Simulation summary

Antisite In on the P sublattice in zincblende indium(III) phosphide in F-43m, #216 (charge -2, atom: P with 4 In at 2.52 to 2.59 Å, 4.3 Å from the defect) was studied in r2SCAN ΔSCF (remark: such values missed their lab check, which had only other elements; one k-point can split like atoms by about 0.3 eV), where its ΔBE(P 2p) vs. defect-free bulk equals -0.57 eV, its P 2p initial-state CLS vs. defect-free bulk equals -0.55 eV and its ΔEB(P 2p) due to final-state effects (vs. the pristine host) equals -0.02 eV.
In on Cd's site next to P on Te's site in zinc-blende CdTe in F-43m (charge 0, atom: P with 1 In at 2.51 Å and 3 Cd at 2.55 Å, part of the defect) was studied in r2SCAN ΔSCF (remark: such values missed their lab check, which had only other elements), where its P 2p core-level binding energy shift relative to substitutional P on the Te site in charge state -1 equals 0.65 eV, its initial-state contribution to the P 2p core-level shift relative to substitutional P on the Te site in charge state -1 equals 0.67 eV and its final-state relaxation contribution to the P 2p BE shift (reference: P on the Te sublattice at charge -1) equals -0.02 eV.
Within PBEsol ΔSCF on r2SCAN geometries, an Au dopant on a Ga site in zincblende gallium(III) phosphide (charge -2, atom: P with 3 Ga at 2.31 Å and 1 Au at 2.39 Å, 2.4 Å from the defect) (remark: such values missed their lab check, which had only other elements; one k-point can split like atoms by about 0.3 eV) is found to have a ΔBE(P 2p) vs. defect-free bulk of -0.88 eV.